## InGaZnO4 quenched into the amorphous state at 270 K ps⁻¹, Ga atom (neighbours O at 1.78, 1.86 and 1.90 Å; H at 1.60 Å; nearest metal Zn at 3.02 Å; 1.6 Å from the defect) at an O vacancy holding one H (charge +1; as H on metal; the missing O was bonded to 2 In and 2 Ga; nearest metals Ga at 1.9 Å, In at 2.2 Å, Ga at 2.6 Å, In at 2.8 Å and In at 3.5 Å)
r2SCAN results
remark: not checked against measurements; a learned potential made the glass; without the cell's charged background, about 0.2 eV higher per unit of positive charge; with the core hole its sign may differ
Ga 1s XPS binding energy shift (initial-state approximation) referenced to the mean of all Ga sites in the defect-free film: -0.33 eV
initial-state ΔBE(Ga 1s) vs. the same atom without the defect: -0.13 eV

## amorphous indium-gallium oxide (2:1 In:Ga), O atom (neighbours Ga at 1.86 Å (which has 5 O), Ga at 1.89 Å (6 O), In at 2.12 Å (5 O); 3.18 Å from the defect) at an O vacancy (charge +1; the missing O was bonded to 1 In and 2 Ga; nearest metals Ga at 2.0 Å, In at 2.1 Å, Ga at 2.6 Å, Ga at 2.9 Å and In at 3.6 Å)
r2SCAN results
remark: not checked against measurements; a learned potential made the glass; the structure isn't a minimum in HSE06; it may ionize in a larger cell; this form is never the stable one in HSE06
¹⁷O Fermi contact term: -60.4 MHz
principal value of A(¹⁷O) with the smallest magnitude: -52.3 MHz
¹⁷O hyperfine tensor eigenvalue of second-largest magnitude: -52.5 MHz
¹⁷O hyperfine tensor eigenvalue of greatest magnitude: -76.4 MHz

## A-La2O3, missing O atom (v_O), charge -1, spin 1/2, on the O site with 6 La at a mean 2.73 Å, about C3v symmetry, nucleus: La with 6 O at 2.37 to 2.85 Å, 3.72 Å from the atom with the most spin, mean of 3 alike
HSE06 results
remark: hardly checked against measurements for such a metal; this charge is never the stable one; the defect's images may have set the spin's place; the orbital term is left out, and may be large; the isotropic part lacks core polarization
isotropic hyperfine constant a_iso of ¹³⁹La: 13.0 MHz
¹³⁹La dipolar hyperfine term A_dip (A∥ = A_iso + 2A_dip): 6.00 MHz

## wurtzite Al0.75Sc0.25N with 4.17% Zn on the cation sublattice and 4.17% O on the anion sublattice, no applied stress, one SQS realization with cell contents Al34Sc12Zn2N46O2
r2SCAN results
remark: the same calculation in r2SCAN+rVV10 missed its lab check
ε_∞,⊥: 4.77
out-of-plane optical dielectric constant (parallel to c): 4.97

## 4H-SiC (P63mc), H-H pair (H_i–H_i), 4H polytype, charge -1, spin 1/2, about C1 symmetry, nucleus: C with 4 Si at 1.86 to 1.90 Å and 1 H at 2.00 Å, 2.0 Å from the atom with the most spin
DD-PBE0 on HSE06 geometries results
remark: this charge is never the stable one
¹³C isotropic hyperfine parameter a_iso: 21.1 MHz
dipolar ¹³C hyperfine coupling constant T (A∥ = a_iso + 2T): 6.21 MHz
Voronoi spin population of the atom: 0.057 electrons

## polar Pca2₁ ZrO2 containing Sr on 3.12% of cation sites together with compensating O-site vacancies on 1.56% of O sites, single-domain (001) epitaxial film at -3% in-plane biaxial strain, single Zr31SrO63 SQS, 1 ∥ long axis, 3 ∥ polarization defined relative to the fluorite phase
r2SCAN results
remark: not checked against measurements
stiffness tensor element c11: 434 GPa
stiffness tensor element c22: 357 GPa
stiffness tensor element c33: 397 GPa
stiffness tensor element c23: 147 GPa
stiffness tensor element c13: 137 GPa
stiffness tensor element c12: 199 GPa

## the gas-phase oxidative addition IrCl(CO)3 + NH3 → IrH(NH2)Cl(CO)3
ωB97M-V//ωB97X-D3(BJ) results
remark: this method missed its lab check on activation energies
activation enthalpy at 298 K relative to the separated reactants on the singlet surface: 166.3 kJ/mol

## H2O2 adsorbed on CH3-terminated Si(111), with one CH3 on each top Si atom, molecular adsorption, coverage 0.87 nm⁻²
r2SCAN+rVV10 results
remark: at best metastable, as a reacted form is lower in r2SCAN+rVV10
shortest nonbonded H···C distance between adsorbate H and surface C: 2.36 angstrom
largest change in oxygen-hydrogen bond length on adsorption: 0.004 angstrom
maximum adsorption-induced O–O bond length change: -0.001 angstrom

## unsupported 8-cation-layer ZrO2 (-101) slab cleaved from the monoclinic P21/c phase, HF adsorbed on both faces, 1 per 35 Å² on each
r2SCAN+rVV10 results
remark: not checked against measurements; sensitive to the arrangement of H; the k-mesh can miss a band edge
ionization energy averaged over both surfaces: 7.63 eV
χ (mean of both faces): 3.35 eV
computed energy band gap (counting any surface states): 4.28 eV

## beta-Si3N4 (P63/m), interstitial Fe, charge +1, 3 unpaired electrons, no free-carrier scattering, 1e20 defects/cm³
PBEsol (partly with r2SCAN force constants) + T-matrix and Boltzmann transport results
remark: the same calculation in r2SCAN missed its lab check on dopants that give free carriers; the defect's scattering is probably a little low; leaves out scattering by the defect's spin or reorientation; this method makes the pure crystal's conductivity far too high
mean phonon-defect scattering rate at 2 THz (force-constant perturbation only): 0.16 ns⁻¹
mean phonon-defect scattering rate at 3 THz (force-constant perturbation only): 1.2 ns⁻¹
mean phonon-defect scattering rate at 4 THz (force-constant perturbation only): 1.6 ns⁻¹
mean phonon-defect scattering rate at 6 THz (force-constant perturbation only): 14 ns⁻¹
mean phonon-defect scattering rate at 8 THz (force-constant perturbation only): 34 ns⁻¹
mean phonon-defect scattering rate at 12 THz (force-constant perturbation only): 35 ns⁻¹

## a-SiO2 (4.1 OH/nm²), etch step (*O)3SiF + SF4(g) → (*O)2SiF2 + *OSF3 (SF4 breaking the Si-O back bond), 1.45 nm² slab cell, reaction at the Si with starting bonds of 1.58 Å to F and 1.60, 1.61 and 1.63 Å to O, of which the 1.60 Å one is cleaved
r2SCAN+rVV10 results
remark: one patch of a glass that a learned potential made; one site of one small amorphous model; the reference surface relaxed to a lower form; the surface is metastable, as it has a lower form
equilibrium length of the product's new Si-F bond: 1.57 angstrom
equilibrium length of the product's new O-S bond: 1.70 angstrom

## wurtzite-type AlN with indium substituted on 12.5% and lanthanum on 12.5% of the cation sites, no applied stress, one SQS realization with cell contents Al36In6La6N48
r2SCAN results
remark: the same calculation in r2SCAN+rVV10 missed its lab check
ε_∞,⊥: 5.20
out-of-plane optical dielectric constant (parallel to c): 5.35

## In-Ga-Zn oxide (amorphous, 5:1:3 metal atomic ratio), In atom (bonded to 5 O; 3.36 Å from the defect) at interstitial H (charge +1; as a hydroxyl; nearest metals Zn at 2.2 Å, Ga at 2.5 Å, In at 2.7 Å, In at 2.7 Å and In at 2.7 Å)
HSE06 on r2SCAN geometries results
remark: such values missed their lab check, which had only other elements; a learned potential made the glass; the structure isn't a minimum in HSE06
C_Q (e²qQ/h) of ¹¹⁵In: -230 MHz

## Ir substituting for Al at the asymmetric 52.2° grain boundary (3 -4 0)/(2 -11 10) (Σ75) in CsCl-type IrAl, lowest arrangement found, 2.98 antisite atoms per nm²
LAK + Landauer transport results
remark: the same calculation in r2SCAN missed its lab check on pure metals' clean boundaries; includes any change in the boundary's own structure; may not be converged
increase in resistance-area product over the clean boundary: -1.37 fΩ m²

## diamond-cubic Ge, vacancy-H pair (v_Ge–H_i), at the measured lattice, charge -3, atom: Ge with 1 H at 1.54 Å and 3 Ge at 2.43 to 2.44 Å, 1.5 Å from the defect
PBEsol ΔSCF on r2SCAN geometries results
remark: such values missed their lab check; one k-point can split like atoms by about 0.3 eV; less sure, as charge may have moved towards the hole
Ge 2p core-level shift relative to the perfect crystal: -0.59 eV

## Y-doped wurtzite Al0.75Sc0.25N with Y on 8.33% of cation sites, (0001) layer, +1% biaxial strain, one quasi-random Al32Sc12Y4N48 structure, lowest polarization-inversion path found with no constraint on the path, 48 formula units
PBEsol results
remark: not checked against measurements
ferroelectric switching barrier: 56.0 meV per formula unit